[TASK] an O vacancy with added 2 H near the interface of amorphous SiO2 on β-Ga2O3(-201), 1.0 Å into the β-Ga2O3 from interface 1 (remark: one site in one model; a metastable level in HSE06; the passivant doesn't stay bonded at the defect; its depth differs with its charge; the same calculation in HSE06 missed its lab check): (+2/+1) trap energy level above the β-Ga2O3 valence band (ET − EV) = 2.73 eV